SrIrPtSn$_2$ (P4/nmm), (100) facet, outermost layer SrIrPtSn$_2$, subsurface SrIrPtSn$_2$; r2SCAN; outer atoms move out from slab middle (Sr): -0.19 Å; outer atoms move out from slab middle (Ir): -0.10 Å; outer atoms move out from slab middle (Pt): -0.31 Å
α-cristobalite silica (P4$_1$2$_1$2), (001) facet, outermost layer O, subsurface Si; r2SCAN; outer atoms move out from slab middle (O): -0.11 Å
Mg$_5$ZrPd$_6$ (Immm), (011) facet, outermost layer a half layer of Mg, subsurface Pd, Mg, Pd, Mg, Pd and Zr; r2SCAN; outer atoms move out from slab middle (Mg): -0.05 Å
Ag$_3$Sn (Fm$\bar{3}$m), (111) facet, outermost layer a half layer of Ag, subsurface Ag and Sn; r2SCAN; outer atoms move out from slab middle (Ag): -0.49 Å
Y$_3$C (Immm), (013) facet, outermost layer a half layer of Y, subsurface Y and C; r²SCAN+rVV10; outer atoms move out from slab middle (Y): -0.23 Å
Sr$_2$NdBiO$_6$ (P2$_1$/c), (11$\bar{3}$) facet, outermost layer O (out of 3 O), subsurface 2 O (out of 3 O) and O; r2SCAN; outer atoms move out from slab middle (O): -0.45 Å
SrPdF$_4$ (I4/mcm), (112) facet, outermost layer F, subsurface 2 F; r2SCAN; outer atoms move out from slab middle (F): -0.10 Å
pseudobrookite ferric titanate, (001) facet, outermost layer Fe, subsurface O; r²SCAN+U; outer atoms move out from slab middle (Fe): -0.32 Å
V3GaC2 (P63/mmc), (10-10) surface, ending in 0.5 Ga (out of VGa) over V (out of VC), C (out of VC), VGa0.5 (out of VGa) and VC; r2SCAN; outer atoms move out from slab middle (Ga): -0.14 Å
HgCdTe$_2$ (Pmn2$_1$), (100) facet, outermost layer HgCdTe$_2$, subsurface HgCdTe$_2$; r²SCAN+rVV10; outer atoms move out from slab middle (Hg): -0.59 Å; outer atoms move out from slab middle (Cd): -0.61 Å; outer atoms move out from slab middle (Te): 0.21 Å
GdAu2Si2 (I4/mmm), (103) surface, ending in Au over Si; r2SCAN; outer atoms move out from slab middle (Au): -0.33 Å
LaAuSe$_2$ (Pbcm), (001) facet, outermost layer a half layer of AuSe, subsurface LaSe; r²SCAN+rVV10; outer atoms move out from slab middle (Au): -0.87 Å; outer atoms move out from slab middle (Se): 0.03 Å
D019 Ti3In (P63/mmc), (0001) surface, ending in Ti3In over Ti3In; r2SCAN; outer atoms move out from slab middle (Ti): -0.11 Å; outer atoms move out from slab middle (In): 0.16 Å
TbIrGe2 (Immm), (103) surface, ending in TbGe2 over 2 Ge; r2SCAN; outer atoms move out from slab middle (Tb): -0.17 Å; outer atoms move out from slab middle (Ge): -0.06 Å
Fe$_2$Co$_2$Ge (R$\bar{3}$m), (10$\bar{1}$1) facet, outermost layer a half layer of Ge, subsurface Fe; r2SCAN; outer atoms move out from slab middle (Ge): -0.07 Å
Sc$_4$AsTe$_3$ (Cmmm), (201) facet, outermost layer Sc, subsurface Sc$_2$AsTe$_3$; r2SCAN; outer atoms move out from slab middle (Sc): -0.41 Å
TbRuB2 (Pnma), (101) surface, ending in Tb2Ru over 2 B; r2SCAN; outer atoms move out from slab middle (Tb): 0.03 Å; outer atoms move out from slab middle (Ru): -0.29 Å
PtZn$_2$Al$_6$ (Immm), (011) facet, outermost layer Al, subsurface Zn, Al and Al; r2SCAN; outer atoms move out from slab middle (Al): -0.14 Å
Rh2AuSn4 (R-3m), (10-11) surface, ending in Sn over Sn and Rh; r2SCAN; outer atoms move out from slab middle (Sn): -0.35 Å
ZrMoSi (Pnma), (101) surface, ending in ZrSi over Zr; r2SCAN; outer atoms move out from slab middle (Zr): -0.15 Å; outer atoms move out from slab middle (Si): -0.01 Å
YRhPtSi$_2$ (P4/nmm), (112) facet, outermost layer PtSi, subsurface Y$_2$Rh$_2$Si$_2$; r2SCAN; outer atoms move out from slab middle (Pt): -0.22 Å; outer atoms move out from slab middle (Si): -0.14 Å
weberite Na$_2$NiCrF$_7$, (010) facet, outermost layer a half layer of NaNiF, subsurface 2 F; r²SCAN+U; outer atoms move out from slab middle (Ni): -0.50 Å; outer atoms move out from slab middle (Na): -0.35 Å; outer atoms move out from slab middle (F): 0.50 Å
C$_{18}$H$_{12}$Lu$_2$O$_{14}$ (P$\bar{1}$), (110) facet, outermost layer a half layer of H$_2$O$_2$, subsurface H, a half layer of H$_2$O$_2$ and 2 C; r²SCAN+rVV10; outer atoms move out from slab middle (O): 0.05 Å; outer atoms move out from slab middle (H): -0.13 Å
Mn$_3$(PO$_4$)$_2$ (manganese(II) phosphate) (P2$_1$/c), (10$\bar{2}$) facet, outermost layer O, subsurface MnO; r²SCAN+U; outer atoms move out from slab middle (O): -0.28 Å
Ca2Ir3Al9 (Cmcm), (100) surface, ending in CaIrAl2 over Al; r2SCAN; outer atoms move out from slab middle (Ca): 0.41 Å; outer atoms move out from slab middle (Al): -0.05 Å; outer atoms move out from slab middle (Ir): -0.16 Å
EuUI$_6$ (C2/c), (110) facet, outermost layer I, subsurface Eu; r²SCAN+rVV10; outer atoms move out from slab middle (I): 0.12 Å
MgIr$_4$ZnGa$_2$ (P4/mmm), (001) facet, outermost layer a half layer of MgGa, subsurface 2 Ir; r2SCAN; outer atoms move out from slab middle (Mg): -0.09 Å; outer atoms move out from slab middle (Ga): -0.36 Å
LaIrIn$_4$ (Cmcm), (112) facet, outermost layer In, subsurface Ir; r2SCAN; outer atoms move out from slab middle (In): 0.10 Å
Ca$_2$Bi$_2$O$_2$S$_3$ (C2/m), (001) facet, outermost layer a half layer of S, subsurface Bi; r2SCAN; outer atoms move out from slab middle (S): -0.23 Å
CdInPS (R3m), (11$\bar{2}$0) facet, outermost layer CdInPS, subsurface CdInPS; r²SCAN+rVV10; outer atoms move out from slab middle (Cd): -0.44 Å; outer atoms move out from slab middle (In): -0.46 Å; outer atoms move out from slab middle (P): 0.30 Å; outer atoms move out from slab middle (S): 0.07 Å
CaNiCoF$_6$ (P4$_2$nm), (110) facet, outermost layer 2 F, subsurface F; r²SCAN+U; outer atoms move out from slab middle (F): -0.09 Å
CoPt (Pmma), (001) facet, outermost layer Pt, subsurface Co; r2SCAN; outer atoms move out from slab middle (Pt): -0.04 Å